{"formula": "Ti2Mo2Ru", "sg": "I4/mmm", "xc": "hybrid DFT (HSE06)", "calculated band gap [eV]": 0.0}
{"formula": "CaFCl", "sg": "R-3m, No. 166", "xc": "HSE06+D3(BJ)", "calculated band gap [eV]": 7.2}
{"formula": "CaYZn2Ge2", "sg": "P-3m1", "xc": "hybrid DFT (HSE06)", "calculated band gap [eV]": 0.0}
{"formula": "In2MgCaI6", "sg": "Pm, No. 6", "xc": "HISS", "calculated band gap [eV]": 3.2}
{"formula": "MgZn2WAs4", "sg": "I-42m", "xc": "HISS", "remark": "doubtful", "calculated band gap [eV]": 0.3}
{"formula": "Nb2Mg2O7", "sg": "C2/m, No. 12", "xc": "hybrid DFT (HSE06)", "calculated band gap [eV]": 5.0}
{"formula": "tetragonal potassium azide", "case": "under uniaxial strain of -2% in the [100] direction", "xc": "GW (G₀W₀@HSE06)", "calculated band gap [eV]": 7.6}
{"formula": "Sc4Nb4Sn3Ge", "sg": "I4mm", "xc": "WC", "calculated band gap [eV]": 0.0}
{"formula": "CsPb2F5", "sg": "I4/mmm", "case": "+0.8% uniaxial strain along [100]", "xc": "DFT (r2SCAN)", "calculated band gap [eV]": 4.2}
{"formula": "Si2CGe", "sg": "P-4m2, No. 115", "case": "10 GPa", "xc": "GFN1-xTB (tight binding)", "calculated band gap [eV]": 0.0}
{"formula": "TiV2S3Se3", "sg": "P3m1", "xc": "HSE06+D3(BJ)", "calculated band gap [eV]": 0.0}
{"formula": "Al4GaSb5", "sg": "I-4, No. 82", "xc": "DFT-LDA", "calculated band gap [eV]": 1.0, "experimental value": "Al0.8Ga0.2Sb (alloy, F-43m): band gap 1.49 eV (300 K, cast ingot, p-type 8.6e17 to 2.8e18 cm-3, optical)"}
{"formula": "NaScBi2O6", "sg": "R3", "xc": "hybrid DFT (HSE06)", "calculated band gap [eV]": 1.8}
{"formula": "caesium niobate", "sg": "R3m, No. 160", "xc": "r2SCANh", "calculated band gap [eV]": 4.2}
{"formula": "CdPSe3", "sg": "R-3", "xc": "rVV10", "calculated band gap [eV]": 0.9, "experimental value": "band gap 2.28 eV (rhombohedral)"}
{"formula": "AlIn2ScN4", "sg": "Amm2, No. 38", "case": "4 GPa", "xc": "DFT (r2SCAN)", "calculated band gap [eV]": 1.8}
{"formula": "AlGaN2", "sg": "R-3m, No. 166", "case": "strained +3% in shear between [0001] and [1-100]", "xc": "DD-r2SCANH", "calculated band gap [eV]": 4.0}
{"formula": "δ-tungsten carbide", "case": "ε_biax = +3% in the (11-20) plane", "xc": "DFT (r2SCAN)", "calculated band gap [eV]": 0.0, "experimental value": "unstrained WC (P-6m2): band gap 0 eV (a metal, no gap)"}
{"formula": "magnesium selenide", "sg": "R3m, No. 160", "xc": "HISS", "calculated band gap [eV]": 4.1, "experimental value": "MgSe (zincblende, F-43m): band gap 4.0 eV"}
{"formula": "InNaBr4", "sg": "I-4, No. 82", "xc": "r2SCAN+rVV10", "calculated band gap [eV]": 3.4}
{"formula": "PdAu2In", "sg": "Fm-3m", "xc": "hybrid DFT (HSE06)", "calculated band gap [eV]": 0.0}
{"formula": "vacancy-ordered double perovskite cesium hexachloroplumbate(IV)", "xc": "GW (G₀W₀@r2SCAN)", "calculated band gap [eV]": 3.8}
{"formula": "Hf3C2N", "sg": "P-3m1", "case": "+5.4% shear strain between [0001] and [1-100]", "xc": "DFT (r2SCAN)", "calculated band gap [eV]": 0.0}
{"formula": "GeSi2", "sg": "P-3m1, No. 164", "case": "ε_biax = +3% in the (0001) plane", "xc": "GW (G₀W₀@LDA)", "calculated band gap [eV]": 0.6}